Simulation summary

Ag3NO3S (R3c, #161) was studied in GGA-PBEsol, where its static dielectric constant ε_0 equals 8.